1. WSeTe, 2D sheet: DFT-r2SCAN IP 4.99 eV
2. CoAg2Al [P3m1], -0.75% uniaxial strain along [11-20]: DFT-PBEsol N(E) within ~0.2 eV of EF 0.650 states/eV per atom, average Fermi velocity 3.891 10⁵ m/s, spin polarization around the Fermi energy -38.26 %, elastic strain energy 0.352 meV/atom, uniaxial stress σ (positive in tension) -1.004 GPa
3. W4MoN5 [Cm]: DFT-PBE a-axis length 12.61 Å, cell length b 2.871 Å, cell length c 5.765 Å, volumetric mass density 14.46 g/cc, mean distance to the closest neighbouring atom 2.178 Å, conventional-cell β 97.11 deg
4. Hf2IrNi [P4/mmm, No. 123]: DFT-PBEsol formation energy per atom -0.67 eV per atom
5. TaWCo6 [P-6m2], spins ferromagnetic: MS2 (remark: doubtful) formation energy per atom -0.19 eV per atom
6. Nb4AsP3 [C2], +1.6% biaxial strain in the (001) plane, other dimensions held: DFT-PBEsol mean distance to the closest neighbouring atom 2.542 Å, shortest As–neighbor distance in the first coordination shell 2.570 Å, d_max from As to its first coordination shell 2.602 Å
7. InBP2 [P3m1]: MACE-MPA-0 (machine-learned potential) formation energy per atom 0.16 eV per atom
8. tetragonal Nb4N3, under biaxial strain of -1.2% in the (001) plane: PET-OMat-S (machine-learned potential) V/N 12.0 A^3/atom